Calculated properties

PBE0-D3(BJ)//ωB97X-D3(BJ) predicts that the gas-phase ion-pair formation e⁻ + CH2I2 → CHI2⁺ + H⁻ + e⁻ (remark: not checked against measurements) has a thermodynamic threshold energy at 0 K of 11.16 eV.
ωB97M-V//ωB97X-D3(BJ) predicts that gaseous AlMe(tBu) (name: (tert-butyl)(methyl)aluminium) has an Al 3p weight in the hole orbital created by vertical ionization of 43 %, an Al 3s weight in the hole orbital created by vertical ionization of 24 %, a C 2p weight in the hole orbital created by vertical ionization of 18 %, a H 1s weight in the hole orbital created by vertical ionization of 5 %, a share of the vertical-ionization hole orbital not accounted for by the isolated atoms' occupied shells of 6 % and an RMS radius of the vertically ionized orbital of 2.0 Å.
r2SCAN gives calcium and tungsten co-doped ZrO<sub>2</sub>, monoclinic P21/c polymorph, 6.25% and 6.25% of cation sites respectively (fully relaxed, single Zr<sub>28</sub>Ca<sub>2</sub>W<sub>2</sub>O<sub>64</sub> SQS) (remark: not checked against measurements) a mean electronic dielectric constant of 4.91.
r2SCAN+rVV10 gives the reaction Si-O + H2O → Si-OH + H-O of one molecule with one Si-O bond in OSG (SiCOH) with a Si-CH<sub>2</sub>-Si to Si-O-Si ratio of 1:3 (Si<sub>32</sub>C<sub>16</sub>O<sub>48</sub>H<sub>32</sub> cell) (product structure from scission of a representative 1.63 Å bond in a 144° Si–O–Si bridge, target Si originally bound to 4 O, departing O to 2 Si) (remark: the glass is a bond-switching model) a distance between the attacked Si and the leaving O of 3.43 Å, a Si(attacked)–O(molecule) distance of 1.63 Å, a distance between the attacking molecule's oxygen and the transferring hydrogen of 2.32 Å and a r(leaving O···transferred H) of 0.96 Å.
r2SCAN+rVV10 predicts that bare Pt(111) following oxygen adsorption, 30.0 × 10¹⁴ cm⁻² O added (A = 0.80 nm² per surface cell) (remark: a rebuilt layer, which a real surface needn't reach; r2SCAN+rVV10's magnetism here may be an artefact) has an average Bader charge, before surface modification, on surface Pt atoms that receive 1 added O of 0.04 e, an avg. Bader partial charge, surface Pt carrying 1 added O, after modification of 0.33 e, an average initial length of the Pt–Pt back bonds left unbroken by the modification, for surface Pt atoms that bond to 1 added O of 2.772 Å and a mean bond distance from surface Pt carrying 1 added O to its back-bonded Pt neighbours, intact bonds, after modification of 2.819 Å.
r2SCAN+rVV10 predicts that Cu(111) under a methylated silica monolayer that faces it with 2 methyl groups and 2 hydroxyl groups per Si8O12 cell (as a model for low-κ dielectrics) (remark: an idealized interface) has a d<sub>min</sub>(Cu-C) of 3.11 Å, a d<sub>min</sub>(Cu-H) of 2.48 Å, a d<sub>min</sub>(Cu-O) of 2.34 Å, a d<sub>min</sub>(Cu-Si) of 3.83 Å, a work function including the monolayer's own dipole of 3.83 eV and a Bader charge of the monolayer per cell of -0.11 e.
B2GP-PLYP-D3(BJ)//ωB97X-D3(BJ) gives the dissociation of SiHClI into SiHCl and I in the gas phase (remark: not checked against measurements) a bond dissociation energy D_0 of 1.97 eV.
RPBE gives the vacancy-mediated Si self-diffusion jump in PdSi (space group #62) (jump vector (-0.35, -0.5, -0.14) in fractional coordinates, jump length 2.76 Å) (remark: not checked against measurements) an energy barrier E<sub>b</sub> of 0.83 eV.
r2SCAN predicts that Zr at the coincidence interface of Cu(111) with Si-terminated 3C-SiC(111) (one solute atom per 0.72 nm², matched at 13:9 surface cells, rotated by 13.9°, SiC strained by -1.4% and -1.4%) (remark: not checked against measurements; an idealized interface, with no sites tried inside the SiC; the conductor would break within itself first) has a surface segregation energy, substitutional solute in bulk Cu to the Cu fracture surface, negative if bound of -0.37 eV.
rev-vdW-DF2//r2SCAN+rVV10 predicts that the reaction N-H* + HfCp(OMe)3 → N-Hf(OMe)3* + CpH (HfCp(OMe)3 = (cyclopentadienyl)trimethoxohafnium) on a-Si<sub>3</sub>N<sub>4</sub> slab terminated by NH<sub>2</sub> (4.3 nm⁻²) and NH (4.3 nm⁻²) (slab cell with a surface area of 1.16 nm²) (remark: r2SCAN+rVV10 missed its lab check on barriers; its edge-sharing tetrahedra may be unusually reactive; one patch of a glass that a learned potential made; the slab has a lower form) has an E<sub>a</sub> from the adsorbed state of 1.14 eV and a ΔE‡ relative to the separated reactants of 0.12 eV.
CCSD(T)//ωB97X-D3(BJ) gives the gas-phase addition MoO2F2 + HCHO → Mo(HCOO)(OH)F2 (remark: not checked against measurements; its basis overbinds saddles with such heavy atoms, so the barrier is probably too low) a H(TS) − ΣH(isolated starting reactants) at 298 K for step 1 of 2 on the singlet path of 43.4 kJ/mol.
HSE06 predicts that hydrogen interstitial defect in a-In-Ga-O, In/Ga = 1/2 (remark: a learned potential made the glass; not checked against measurements; in r2SCAN it would probably ionise first at some sites) has a standard deviation over sites of the lowest single-hop migration barrier for H moving between metal atoms, charge state -1 of 0.36 eV.
HSE06 gives interstitial K in α-quartz SiO2 (space group P3221) (net spin 1 μB at charge 0 and 0 μB at charge -1, in a metastable form at charge -1) (remark: one charge is never the lowest (negative U); such barriers missed their lab check, and real ones can be far lower) a classical electron capture barrier at charge 0 from the configuration coordinate diagram of 0.12 eV and an activation barrier for capture of an electron at charge 0, Marcus model of 0.13 eV.
harmonic transition-state theory on RPBE//rev-vdW-DF2 gives NH<sub>3</sub>* + F* → NH<sub>2</sub>* + HF* on Ir(211) (remark: a lower minimum lies just before the saddle) a log10 of the site-normalized forward rate constant in s⁻¹ at unit coverages, 200 °C of 5.9, a log10 of the site-normalized forward rate constant in s⁻¹ at unit coverages, 300 °C of 7.1 and a log10 of the site-normalized forward rate constant in s⁻¹ at unit coverages, 400 °C of 8.0.
r2SCAN+rVV10 predicts that the reaction HfCl4 → HfCl3* + Cl* at a full inhibitor layer of benzotriazole (bound by benzotriazole → C6H5N3*; 1.9 per nm²), less one molecule per cell, on bare (0001) face of ruthenium (slab cell with a surface area of 1.57 nm²) has a r‡(Hf–Cl) for the reacting atoms of 3.16 Å and a r‡(Cl–Ru) for the reacting atoms of 2.53 Å.
harmonic transition-state theory on RPBE//rev-vdW-DF2 gives the decomposition of surface-bound NHN to surface-bound NH and nitrogen adatom on Rh(111) a log10 of the rate constant of the forward reaction in s⁻¹ at 200 °C of 0.7, a log10 of the rate constant of the forward reaction in s⁻¹ at 300 °C of 2.9, a log10 of the rate constant of the forward reaction in s⁻¹ at 400 °C of 4.4 and a log10 of the reverse reaction rate per site in s⁻¹ at unit coverages and 300 °C of -7.6.
scalar-relativistic r2SCAN predicts that the Cu + Xe system (two neutral atoms in free space) (most stable electronic state found within the spin-unrestricted approach) has an expectation value of the total spin-squared operator S² at r = 2.2 Å of 0.76, an expectation value of the total spin-squared operator S² at r = 2.4 Å of 0.76 and an expectation value of the total spin-squared operator S² at r = 2.6 Å of 0.75.
r2SCAN-D4/SMD//B3LYP-D4 gives the aqueous cleavage of the Si-Ge bond of SiH2(OH)-Ge(SiH3)3 (a cluster model of SiGe) by HF (3 further explicit waters, etchant at 1 mol/L, associative path) (remark: this method missed its lab check; ωB97M-V's barriers for Ge and SiGe are far above those from measured etch rates) an overall free-energy barrier ΔG‡ (25 °C, largest climb from the reactants or any earlier minimum) of 48.0 kJ/mol and a log10(k<sub>Eyring</sub>/s⁻¹) per bond at 25 °C with 1 mol/L etchant of 4.4.
HSE06 (relaxed in HSE06) gives a-InGaZnO<sub>4</sub> containing one V_O (cooling rate = 3 K/ps) (168-atom supercell, sample 3, E<sub>F</sub> at the CBM, referenced to ½O<sub>2</sub>) (remark: a learned potential made the glass; not checked against measurements) a lowest defect formation energy over all sites, charge state +2 of 2.18 eV and a lowest defect formation energy over all sites, charge state 0 of 2.39 eV.
r2SCAN predicts that fluorite-type PtGa<sub>2</sub> (space group #225) (remark: not checked against measurements) has an EPC constant λ of 0.692, a transport lambda from the Eliashberg transport spectral function, 2∫α²_trF(ω)/ω dω of 0.666 and an ω<sub>log</sub> of 8.70 meV.
r2SCAN predicts that a freestanding 0.43-nm-thick (0001)-oriented thin film of TaN (space group #187) (3-atomic-layer slab with two Ta-terminated surfaces) (remark: this method missed its lab check on elements' work functions; magnetic here, unlike the bulk, perhaps spuriously) has a Φ of 4.99 eV.
LDA gives the perovskite phase of BaZrO<sub>3</sub> ((111)-oriented film under +2% biaxial strain, space group R-3c, pseudocubic axes with a ≤ b ≤ c, single domain, 0 K, constant strain) (remark: not checked against measurements) a mean static relative permittivity of 57.2, a static ε<sub>r</sub> perpendicular to the film surface of 54.7, an a-axis static dielectric constant of 56.8, a b-axis static dielectric constant of 57.5 and a zero-frequency relative permittivity for E ∥ c of 57.5.
r2SCAN-D4//ωB97X-D3(BJ) predicts that the dissociative (e,2e) reaction of gas-phase W(O)H leading to neutral WO and the H⁺ ion (remark: not checked against measurements; a ground state's spin is unsure) has a thermodynamic threshold energy at 0 K of 16.70 eV.
LAK on r2SCAN geometries gives GaN (P63mc) with Ge on 6.25% of the N sites (2.7×10²¹ cm⁻³) (periodic array of neutral dopants, at the undoped r2SCAN lattice, no spin-orbit coupling) (remark: not checked against measurements; the valence band edge is ill-defined) a calculated mean energy of the lowest majority-spin impurity band in the gap (above the valence band edge) of 0.16 eV, a calculated bottom of the lowest majority-spin impurity band in the gap (above the valence band edge) of -0.48 eV, a calculated top of the lowest majority-spin impurity band in the gap (above the valence band edge) of 0.69 eV, an occupied fraction of the lowest majority-spin defect band in the energy gap of 100 %, a share on Ge of the lowest majority-spin impurity band in the gap of 29 % and a share on Ge's neighbors of the lowest majority-spin impurity band in the gap of 30 %.